Calculated properties

DFT (r2SCAN) predicts that the (001) surface plane of NdRh2Ge2 (#139) (outermost layer a half-occupied layer of Nd, subsurface Ge) has a surface energy of 1.30 J/m².
DFT (r2SCAN) predicts that a random solid solution of Sr0.625Ba0.375Gd2O4 (#62) has a volume of 15.5 Å³ per atom.
r2SCAN+U gives a random solid solution of BaNi0.25Co0.75O3 (#194) a mean sizes of spin moments in atomic spheres (Co) of 0.92 μB.
r2SCAN with HSE06 band edges gives marcasite FeS2 (Pnnm) a p type limit above valence band of -0.52 eV and a n type limit below conduction band of 0.12 eV.